At the HSEsol level, Bi2LiMg2Rb (P4/nmm) shows a net magnetic moment μ of 0.00 μB per atom.
According to r²SCAN, B4CTiV2 (P63/mmc) has a net magnetic moment μ of 0.00 μB per atom.
According to HSE, LiLuO2 (P21/m) has a net magnetic moment μ of 0.00 μB per atom.
According to r2SCAN+U, CsMnVF6 (Imma) has a net magnetic moment μ of 0.00 μB per atom.
According to r²SCAN, CaRuSi (P4/nmm) has a net magnetic moment μ of 0.00 μB per atom.
At the r²SCAN level, AsO2Y2 (P-3m1) shows a net magnetic moment μ of 0.00 μB per atom.
At the r²SCAN level, Bi2KLa5Se6 (C2) shows a net magnetic moment μ of 0.00 μB per atom.
According to r²SCAN, MnFeN2 (I-42d) has a net magnetic moment μ of 0.25 μB per atom.
At the r²SCAN level, AsMnZn (P4/nmm) shows a net magnetic moment μ of 0.00 μB per atom.
According to r2SCAN+U, Li4MnO7Sn2 (C2/c) has a net magnetic moment μ of 0.00 μB per atom.
According to r2SCAN+rVV10, Cl14Cs2La3Y (Cmcm) has a net magnetic moment μ of 0.00 μB per atom.
According to r²SCAN, LiCo5 (P-62m) has a net magnetic moment μ of 1.43 μB per atom.